[r2SCAN ΔSCF on r2SCAN+rVV10 geometries] silanol-terminated SiO2 (α-cristobalite, (101) face) with 4.9 single ≡Si–OH sites per nm², C atom (in a molecule with no bond to the surface; bonded to 3 H and N; one of 10 alike) of intact adsorbed Ta(NMe2)5, surface coverage 0.61 nm⁻² (remark: not checked against measurements; at best metastable, as a reacted form is lower): ΔBE(C 1s) referenced to C with 3 H neighbors and one N neighbor in gaseous Ta(NMe2)5 = -0.15 eV, initial-state part of the C 1s shift (relative to C bonded to 3 H and N in gaseous Ta(NMe2)5) = 0.34 eV, final-state (screening) part of the C 1s shift (relative to C bonded to 3 H and N in gaseous Ta(NMe2)5) = -0.49 eV
[RPBE ΔSCF on r2SCAN+rVV10 geometries] W(110) (clean surface), In atom (in C2H6In; bonded to 2 C, and to 4 W of the surface) of the adsorbed product of the step InMe3 → InMe2* + Me*, surface coverage 0.88 nm⁻² (remark: not checked against measurements; the product may have lower forms): work-function-corrected In 3d5/2 core-level shift relative to In bonded to 3 C in gaseous InMe3 (adsorbate-free surface Φ added) = -2.24 eV
[DD-PBE0 on HSE06 geometries] AlN (aluminium nitride), vacancy–Ge defect pair (V_N–Ge_Al), charge -3, spin 1/2, about Cs symmetry, nucleus: N with 4 Al at 1.88 to 1.92 Å, 3.76 Å from the atom with the most spin, mean of 2 alike: isotropic hyperfine parameter A_iso of ¹⁴N = 11.2 MHz, ¹⁴N dipolar HFCC A_dip (A∥ = A_iso + 2A_dip) = 1.64 MHz, e²Qq/h (¹⁴N) = 0.12 MHz, spin-up minus spin-down electron count in the atom's Voronoi cell = 0.036 electrons
[HSE06-D3(BJ)//r2SCAN+rVV10] amorphous Ta2O5 with 4.7 OH per nm², reaction O-AlEt2* + H2O → O-AlEt(OH)* + C2H6 (co-reactant's ligand exchange; following O-H* + AlEt3 → O-AlEt2* + C2H6; the grafted Al is bonded to one O and one OH of the surface), 1.27 nm² cell (remark: not checked against measurements; one patch of a glass that a learned potential made): reactant adsorption energy (negative if bound) = -0.82 eV, reaction energy with both reactants and products at infinite separation = -1.34 eV, product-complex energy relative to the separated reactants (products adsorbed, not yet desorbed) = -1.75 eV, energy cost of desorbing the gaseous product from the surface = 0.42 eV
[ωB97M-V//r2SCAN+rVV10] 2×1-reconstructed Si0.5Ge0.5(100) surface, one Cl per dimer atom, etch step (*Ge)(*Si)SiCl2 + Cl2(g) → (*Ge)SiCl3 + *SiCl (Cl2 breaking the Si-Si back bond; once the site has reacted with 1 Cl2), 1.22 nm² slab cell (remark: not checked against measurements; includes the strain of a crowded layer; one random arrangement of the alloy): reactant adsorption energy before reaction (negative means binding) = -0.19 eV, ΔE from the separated reactants to the product = -3.06 eV
[HSE] zircon-type ZrSiO4, H–H defect pair (H_i–H_i), charge -1, spin 1/2, about C1 symmetry, nucleus: O with 1 Si at 1.61 Å and 2 Zr at 2.18 to 2.27 Å, 2.27 Å from the atom with the most spin (remark: this charge is never the stable one): smallest-magnitude principal value of the ¹⁷O hyperfine tensor = 0.60 MHz, intermediate-magnitude principal value of the ¹⁷O hyperfine tensor = 6.07 MHz, largest-magnitude principal value of the ¹⁷O hyperfine tensor = 6.33 MHz, core-polarization contribution to the ¹⁷O isotropic hyperfine coupling constant = 0.62 MHz
[GGA-PBEsol] hydroxylated m-HfO2(-111) surface (OH coverage: 2.3 nm⁻² terminal, 2.3 nm⁻² bridging), band of the symmetric Mo-F stretch of F bonded to Mo (one mode per cell) at the reacting site after the step O-H* + MoF6 → O-MoF5* + HF, 1.3 nm² per periodic cell (remark: not checked against measurements; other bonds also changed, which the equation doesn't show; the product may have lower forms): IR intensity per cell with the field normal to the surface = 70 km/mol
[HSE] Ge (germanium), F–In defect pair (F_i–In_Ge), charge-state-specific ground-state geometry (remark: the pair may not be bound): defect level E(0/-2) − Ev, hydrostatic strain with ΔV/V₀ = -1.5% = 0.566 eV, defect level E(0/-2) − Ev, hydrostatic strain with ΔV/V₀ = +1.5% = 0.612 eV, charge transition level ε(0/-2) relative to the VBM at -2% biaxial strain in the (001) plane, most favorable defect orientation = 0.456 eV, thermodynamic transition level (0/-2) relative to the valence band maximum, uniaxial stress along [110] giving -1% strain, energetically preferred orientation = 0.520 eV
[r²SCAN] Si_3≡Si• plus OH near the Si(001) interface with HfSiO4, 0.6 Å from the bottom HfSiO4/Si(001) interface (interface 2), on the Si side (remark: one site in one model; the site was built around H, so may be tight; a lower structure may be missing; its depth differs with its charge; not checked against measurements): ΔE_rxn for passivation against O2 and H2 molecules at a mid-gap EF of Si (negative exothermic) = -4.35 eV, energy of the passivation reaction consuming H2O and liberating 1/2 H2, for a Fermi level in the middle of the Si gap (negative values exothermic) = -1.87 eV
[HSE06 ΔSCF] o-phase Hf0.5Zr0.5O2(100) on an amorphous SiO2 layer, Hf atom (bonded to 6 O at 1.94 to 2.59 Å and 1 Si at 2.96 Å; 2.0 Å from the defect's centre; 1.3 Å into the orthorhombic Hf0.5Zr0.5O2 from the interface) at an O vacancy (charge 0; 0.4 Å into the orthorhombic Hf0.5Zr0.5O2 from the interface) in a stack (remark: atoms' shifts narrowly missed their lab check; one small model of the interface; the alloy is an ordered stand-in; the frozen core made Hf's shifts 21% too large in test molecules): Hf 4f core-level shift from the average line within undefected orthorhombic-phase Hf0.5Zr0.5O2 = -0.33 eV
[r2SCAN on HSE06 geometries] monoclinic zirconium(IV) oxide (#14), vacancy–Nb defect pair (V_O–Nb_Zr), charge -2, spin 1/2, on the O site with 4 Zr at a mean 2.21 Å, about C1 symmetry, nucleus: O with 2 Zr at 2.02 to 2.04 Å and 1 Nb at 2.07 Å, 2.07 Å from the atom with the most spin (remark: the sign means little, as η is near 1): CQ(¹⁷O) = 0.68 MHz
[GGA-PBEsol] theta-Al2O3 (C2/m), Hf migration by the interstitial mechanism, path: the lowest for long-range travel along one line, charge +2 (remark: depends on the cell's size; a rival form or path lies close; not checked against measurements): lowest principal component of the activation elastic dipole tensor, transition state minus the orientation average of the ground state (positive if the crystal expands) = -21.7 eV, intermediate principal component of the activation elastic dipole, saddle point minus orientation-averaged ground state (positive if it expands the crystal) = -13.0 eV, ΔP_max, largest principal elastic dipole of the transition state after subtracting the orientation-averaged ground-state dipole (positive for dilatation of the crystal) = 7.4 eV
[r²SCAN] Zr_Ta substitutional defect in amorphous Ni50Ta50, arithmetic mean over sites (remark: a learned potential made the glass): net atomic charge of Zr from Bader analysis = 1.19 e, V_Bader(Zr) = 13.5 Å3, magnetic moment of Zr = 0 μB, minimum interatomic distance to Zr = 2.52 Å
[r²SCAN] amorphous In-Ga oxide (In:Ga = 3:1), In atom (bonded to 6 O; 3.93 Å from the defect) at an O vacancy (charge +2; the missing O was bonded to 3 In and 1 Ga; nearest metals In at 2.0 Å, In at 2.0 Å, Ga at 2.2 Å, In at 2.6 Å and Ga at 3.7 Å) (remark: not checked against measurements; a learned potential made the glass; without the cell's charged background, about 0.2 eV higher per unit of positive charge; with the core hole its sign may differ): In 1s binding energy shift in the initial-state approximation, relative to the In mean in the pristine film = 0.03 eV, In 1s binding energy shift in the initial-state approximation, relative to the same atom without the defect = 0.06 eV
[r²SCAN] a-InGaZnO (In:Ga:Zn = 3:2:1), O atom (bonded to 1 In, 1 Ga and 1 Zn; 3.50 Å from the defect) at an O vacancy (charge 0; the missing O was bonded to 1 In, 2 Ga and 1 Zn; nearest metals In at 1.6 Å, Ga at 1.6 Å, Ga at 2.7 Å, Zn at 3.1 Å and Ga at 3.2 Å) (remark: not checked against measurements; a learned potential made the glass; the structure isn't a minimum in HSE06; with the core hole its sign may differ): O 1s binding energy shift in the initial-state approximation, relative to the O mean in the pristine film = -0.24 eV, O 1s binding energy shift in the initial-state approximation, relative to the same atom without the defect = 0.13 eV
[one-shot HSE06 on r2SCAN+rVV10 orbitals and geometries] a free-standing (211) film of 5 cation layers cut from antipolar orthorhombic (Pbca) Hf0.5Zr0.5O2, indexed on a 10.0 × 5.2 × 5.1 Å cell, Hf and Zr in alternate planes, at +1.5% biaxial strain, bare (remark: not checked against measurements; it may have no barrier to the lower form; only metastable; the k-mesh can miss a band edge): χ (from bulk CBM, face with higher E_vac) = 2.51 eV, Eea relative to the bulk conduction-band edge (face with the lower vacuum energy) = 2.46 eV
[r²SCAN] interstitially incorporated La in amorphous Y2O3, charge state +3, averaged over cells (remark: not checked against measurements; a learned potential made the glass; may be too low, as a lower state was found; a lower path may be missing): barrier to diffuse 10 Å from its lowest-energy site = 5.21 eV
[r2SCAN-D4/SMD//B3LYP-D4] Si-H cleavage reaction between the F⁻ anion and silicon in aqueous media (cluster model: Si(SiH3)3-H), plus 6 explicit H2O, etchant conc. 1 M, proceeding associatively (remark: this method missed its lab check): maximum Gibbs energy rise from the reactants or any minimum to a later transition state at 25 °C = 105.1 kJ mol⁻¹, log10 of the per-bond transition state theory rate in s⁻¹ at 25 °C in 1 M etchant = -5.6
[TASK on r2SCAN+rVV10 geometries] a shorted capacitor of tetragonal (P42/nmc) Hf0.5Zr0.5O2 (100) between Ru(0001) electrodes, 8 cation planes thick, ordered alloy, clamped to the polar phase's lattice, pseudocubic indices, fourfold axis in the plane along the polar phase's long axis, hcp Ru strained to fit the film, abrupt single-domain model (remark: the same calculation in HSE06 missed its lab check; the electrode is strained by up to 5.9%): n-type Schottky barrier height ΦBn (mean of the two interfaces) = 2.21 eV, hole barrier height averaged over both interfaces = 3.34 eV
[PBEsol on r2SCAN geometries] RuSi (ruthenium monosilicide) (#221), vacancy-mediated migration of Nb, substituting for Ru, as a complex with a vacant Ru site (remark: the same calculation in r2SCAN missed its lab check; may not be converged with the cell's size; an upper bound): Q at fixed vacancy concentration = 3.41 eV
[r2SCAN ΔSCF on r2SCAN+rVV10 geometries] hydroxylated β-Ga2O3(010) surface with 5.8 terminal and 5.8 bridging OH groups per nm², surface Ga atom (bonded to 3 O, and to N of the adsorbate; 1.6 Å below the adsorbate-free surface's top heavy atom) beside the adsorbed product of the step OH* + N2H4 → NHNH2* + H2O, surface coverage 0.73 nm⁻² (remark: its lab check passed, but had no case like this; the product may have lower forms): gallium 2p3/2 core-electron binding energy shift (ΔCEBE) from the same level in the substrate = -0.11 eV, initial-state component of the Ga 2p3/2 binding energy shift with respect to the substrate line = -0.03 eV, final-state contribution to the Ga 2p3/2 core-level shift relative to the substrate peak = -0.08 eV
[HSE] cubic boron nitride, N on the B site (N_B), charge -1, spin 1/2, about Cs symmetry, nucleus: N with 3 B at 1.48 to 1.51 Å, with the most spin: principal component of A(¹⁴N) with the smallest absolute value = 46.9 MHz, ¹⁴N HFC principal value Aii (second largest in magnitude) = 47.2 MHz, ¹⁴N HFC tensor principal value of greatest magnitude = 119 MHz, core spin-polarisation contribution to the ¹⁴N Fermi contact term = -23.3 MHz
[rev-vdW-DF2] bare tetragonal SrTiO3(001), TiO2-ended, ordered monolayer of the carboxylic acid C7H6O2 (R-COOH → RCOO* + H*, R = phenyl, H* on a surface anion), grafting density 4.95 molecules/nm², 3 per simulation cell (remark: this kind of calculation missed its lab check; such changes were mostly too negative): coating-induced vacuum level shift without band bending = -1.13 eV
[HSE06 on r2SCAN+rVV10 geometries] Ce-alloyed polar Pca2₁ HfO2 with Ce on 12.5% of cation sites, (111) thin film, 0% epitaxial strain, one Hf28Ce4O64 SQS supercell, lowest unconstrained path found for ferroelectric switching of 32 f.u.: calculated band gap (at the transition state) = 3.94 eV